First-principles data

## AsK$_2$LiS$_4$ (space group Fddd)
r²SCAN+rVV10 results
electrons per atom (filled shells, K 3p): 6.0
band centre from the valence band top (filled shells, K 3p): -13.34 eV
electrons per atom (filled shells, As 4s): 1.4
band centre from the valence band top (filled shells, As 4s): -12.85 eV
electrons per atom (filled shells, As 4p): 2.8
electrons per atom (filled shells, S 3p): 4.8

## AuSCl3 (space group C2/c)
r²SCAN+rVV10 results
electrons per atom (filled shells, Au 5d): 9.3
band centre from the valence band top (filled shells, Au 5d): -3.09 eV
electrons per atom (filled shells, S 3p): 3.8
band centre from the valence band top (filled shells, S 3p): -3.43 eV
electrons per atom (filled shells, Cl 3p): 5.3
band centre from the valence band top (filled shells, Cl 3p): -2.86 eV

## MoO$_6$Sb$_2$ (space group P-1)
r2SCAN results
electrons per atom (filled shells, Mo 4d): 3.4
band centre from the valence band top (filled shells, Mo 4d): -4.96 eV
electrons per atom (filled shells, Sb 5s): 1.6
band centre from the valence band top (filled shells, Sb 5s): -5.84 eV
electrons per atom (filled shells, Sb 5p): 1.5
band centre from the valence band top (filled shells, Sb 5p): -3.53 eV

## Pd4Cu3In (space group I4/mmm)
r2SCAN results
electrons per atom (filled shells, In 5p): 2.1
band centre from the Fermi level (filled shells, In 5p): -3.93 eV

## F$_{11}$InTa$_2$ (space group Ibam)
r2SCAN results
electrons per atom (filled shells, In 5s): 1.9
band centre from the valence band top (filled shells, In 5s): -0.34 eV
electrons per atom (filled shells, In 5p): 0.3
band centre from the valence band top (filled shells, In 5p): -5.19 eV
electrons per atom (filled shells, Ta 5d): 2.0
band centre from the valence band top (filled shells, Ta 5d): -6.25 eV

## GaS$_3$Y (space group Ama2)
r²SCAN+rVV10 results
electrons per atom (filled shells, Y 4d): 1.7
electrons per atom (filled shells, Ga 4s): 0.9
band centre from the valence band top (filled shells, Ga 4s): -7.23 eV
electrons per atom (filled shells, Ga 4p): 1.6
electrons per atom (filled shells, S 3p): 4.7
band centre from the valence band top (filled shells, S 3p): -1.87 eV

## O$_9$P$_3$TlZn (space group Pbcm)
r2SCAN results
electrons per atom (filled shells, P 3p): 1.1
band centre from the valence band top (filled shells, P 3p): -5.89 eV
electrons per atom (filled shells, O 2p): 5.0
band centre from the valence band top (filled shells, O 2p): -3.16 eV

## Al$_5$Cr (space group P6$_3$22)
r2SCAN results
electrons per atom (filled shells, Cr 3d): 5.3
band centre from the Fermi level (filled shells, Cr 3d): -1.88 eV
electrons per atom (filled shells, Al 3p): 2.1
band centre from the Fermi level (filled shells, Al 3p): -4.44 eV

## AlLaNi$_2$ (space group R-3m)
r2SCAN results
electrons per atom (filled shells, La 5d): 2.2
band centre from the Fermi level (filled shells, La 5d): -2.40 eV
electrons per atom (filled shells, La 4f): 0.2
band centre from the Fermi level (filled shells, La 4f): -1.75 eV
electrons per atom (filled shells, Ni 3d): 8.9
band centre from the Fermi level (filled shells, Ni 3d): -1.95 eV

## Ga$_2$HfMn (space group P4/mmm)
r2SCAN results
electrons per atom (filled shells, Hf 5d): 3.4
band centre from the Fermi level (filled shells, Hf 5d): -2.43 eV
electrons per atom (filled shells, Mn 3d): 5.6
band centre from the Fermi level (filled shells, Mn 3d): -2.83 eV
electrons per atom (filled shells, Ga 4s): 1.1
band centre from the Fermi level (filled shells, Ga 4s): -6.99 eV

## Al$_3$Ir$_2$Sr (space group Cmcm)
r2SCAN results
electrons per atom (filled shells, Ir 5d): 8.3
band centre from the Fermi level (filled shells, Ir 5d): -2.99 eV
electrons per atom (filled shells, Al 3p): 2.3
band centre from the Fermi level (filled shells, Al 3p): -3.39 eV

## LaPdPt4 (space group P-6m2)
r2SCAN results
electrons per atom (filled shells, La 5d): 1.9
band centre from the Fermi level (filled shells, La 5d): -3.30 eV
electrons per atom (filled shells, La 4f): 0.2
band centre from the Fermi level (filled shells, La 4f): -2.26 eV
electrons per atom (filled shells, Pd 4d): 9.2
band centre from the Fermi level (filled shells, Pd 4d): -2.96 eV

## GaPd$_4$Si$_3$Sr$_2$ (space group P-4m2)
r2SCAN results
electrons per atom (filled shells, Pd 4d): 9.3
band centre from the Fermi level (filled shells, Pd 4d): -3.77 eV
electrons per atom (filled shells, Ga 4s): 1.3
band centre from the Fermi level (filled shells, Ga 4s): -6.42 eV
electrons per atom (filled shells, Ga 4p): 2.2
band centre from the Fermi level (filled shells, Ga 4p): -2.99 eV

## K$_4$NpS$_5$ (space group I4/m)
r²SCAN+rVV10 results
electrons per atom (filled shells, K 3p): 6.0
band centre from the valence band top (filled shells, K 3p): -12.63 eV
electrons per atom (filled shells, Np 6d): 2.7
electrons per atom (filled shells, Np 5f): 3.9
band centre from the valence band top (filled shells, Np 5f): -1.04 eV
electrons per atom (filled shells, S 3p): 4.7

## Bi$_2$FeO$_6$ (space group P4$_2$/mnm)
r²SCAN+U results
electrons per atom (filled shells, O 2p): 5.0
band centre from the Fermi level (filled shells, O 2p): -3.77 eV

## Ag$_2$O$_8$P$_2$V (space group P2$_1$/c)
r²SCAN+U results
electrons per atom (filled shells, Ag 4d): 9.9
band centre from the valence band top (filled shells, Ag 4d): -1.58 eV
electrons per atom (filled shells, V 3d): 3.0
band centre from the valence band top (filled shells, V 3d): -3.17 eV
electrons per atom (filled shells, P 3p): 1.1
band centre from the valence band top (filled shells, P 3p): -6.70 eV